Calculated properties

Crystal & Space group & Case & Theory & D(E) averaged from about 0.2 eV below to about 0.2 eV above E$_{F}$ [states/eV per atom] & Spin polarization ratio near the Fermi energy [%] & Largest on-site spin moment [Bohr magnetons] \\
\hline
Ga$_{2}$Ti$_{2}$Y & I4/mmm & (100) face, t$_{film}$ = 4.0 Å & HISS & 0.389 & -3.90 & 1.419 \\